r2SCAN+U gives Co3(BO3)2 (Pnnm) an average voltage vs. Li down to 1.5 V of 2.25 V, a Li storage capacity down to 1.5 V of 546 mAh/g, a ΔV/V_0 after Li uptake to a lower cutoff of 1.5 V of 46 % and a fraction of the capacity that full reduction of Co could account for of 100 %.
r2SCAN+U predicts that calcite-type nickel carbonate has an average voltage vs. Li down to 1.5 V of 2.53 V, a Li storage capacity down to 1.5 V of 452 mAh/g, a ΔV/V_0 after Li uptake to a lower cutoff of 1.5 V of 52 % and a fraction of the capacity that full reduction of Ni could account for of 100 %.
r2SCAN gives PbAlF7 (P21) an average voltage vs. Li down to 1.5 V of 3.83 V, a Li storage capacity down to 1.5 V of 292 mAh/g and a ΔV/V_0 after Li uptake to a lower cutoff of 1.5 V of 32 %.
r2SCAN+U predicts that Al1 F7 Mn1 (C2) has an average voltage vs. Li down to 1.5 V of 3.38 V, a Li storage capacity down to 1.5 V of 499 mAh/g and a ΔV/V_0 after Li uptake to a lower cutoff of 1.5 V of 30 %.